[WC] Ge4P7N [R3] (remark: doubtful: it includes the strain energy of another functional's geometry): energy of mixing from GeN2 and GeP2 in the Pa-3 structure = 73.92 meV/atom
[GGA-PBEsol] Ge4P5N3 [R3] (remark: doubtful: the cell and its end members may not have kept one structure): energy of mixing from GeN2 and GeP2 in the Pa-3 structure = 140.0 meV/atom